cubic magnesium stannide | r²SCAN | density: 3.595 g cm⁻³ | mean NN distance: 2.928 angstrom | lattice parameter a: 6.761 angstrom | mean Sn-site bond distance (CN = 8): 2.928 angstrom; vs lab value: density = 3.53 g/cm³ (298 K), a = 6.765 Å (300 K)